formula & space group & case & theory & remark & result \\
\hline
CaMg$_{3}$(TeO$_{3}$)$_{4}$ & No. 2 & - & r²SCAN & - & net magnetic moment 0.0 μB/atom \\
TiV$_{2}$C$_{2}$ & No. 70 & - & r²SCAN & - & volume 11 Å³/atom \\
SnAs & No. 55 & - & HSE & - & calculated least direct gap 1.43 eV \\
CuTa8Mo7O32 & Fmmm & - & r2SCAN+U & the magnetic order is undecided & largest atomic moment 1.74 μB; magnetisation 0.06 T \\
Ti$_{5}$Ta & No. 191 & - & GGA-PBEsol & - & shear modulus 51 GPa; Young's modulus 135 GPa \\
La$_{2}$Ru$_{2}$Sn & No. 15 & - & r²SCAN & - & bulk modulus 89 GPa \\
Lu$_{2}$C & No. 166 & - & r2SCAN+D4 & - & bulk modulus 78 GPa \\
CaMgSe$_{2}$ & No. 166 & - & r²SCAN & - & formation energy -1.9 eV/atom \\
BaNb$_{2}$O$_{4}$ & No. 19 & interstitial H atom & a hydrogen-like model (on r2SCAN's band mass) & a hydrogen-like estimate & defect's acceptor level, above the valence-band top 0.04 eV; defect's deepest level, from the nearer band edge 0.04 eV \\
MgPdWO6 & P312 & - & r²SCAN & - & shear modulus 70 GPa; Young's modulus 178 GPa \\
WMo$_{2}$BC & No. 63 & no spin & r²SCAN & - & volume 12 Å³/atom \\
Cr$_{8}$Se$_{13}$ (100) & No. 12 & slab: large & BEEF-vdW, on RPBE's structures & relaxed again to an a axis 7% longer than its try's & adsorption energy of H by BEEF-vdW -0.20 eV; adsorption energy of OH by BEEF-vdW 0.77 eV; adsorption energy of H less that of OH by BEEF-vdW -0.97 eV \\
CdGa$_{35}$N$_{36}$ & No. 156 & - & r²SCAN & - & shear modulus 105 GPa; Young's modulus 266 GPa \\
Pt4CuBe2 & I4/mmm & - & r²SCAN & - & net magnetic moment 0.0 μB/atom \\
Zr$_{3}$Ru$_{2}$OsB$_{3}$ (311) & No. 51 & - & r²SCAN & - & surface energy 2.6 J/m2 \\
Sc$_{15}$VRu$_{8}$OsPt$_{7}$ (201) & No. 8 & - & r²SCAN & - & surface energy 2.0 J/m2 \\